Computed values

1. aqueous Si-Ge scission with HF as the etching species (SiH(OH)2-GeH3 cluster for SiGe), 3 further explicit waters, etchant at 1 mol/L, associative path: LC-ωPBE-D3(BJ)/SMD//B3LYP-D4 (remark: this method missed its lab check; the change with temperature is unreliable; ωB97M-V's barriers for Ge and SiGe are far above those from measured etch rates) log10 of the Eyring rate per bond in s⁻¹ (80 °C, 1 mol/L of etchant) 0.4
2. Si–O bond cleavage by HF in the low-k organosilicate cluster model Si(CH3)3-OSiH3 in aqueous solution, 3 further explicit waters, etchant at 1 mol/L, associative path: PBE0-D3(BJ)/SMD//B3LYP-D4 (remark: this method missed its lab check; the change with temperature is unreliable) log10 of the Eyring rate per bond in s⁻¹ (80 °C, 1 mol/L of etchant) -5.2